When Y2SeS2 (space group C2/c) is calculated with vdW-DF3-opt1, the energy of mixing ΔE_mix (reference states: Y2Se3 and Y2S3, both in space group C2/c) is -5.002 meV atom⁻¹.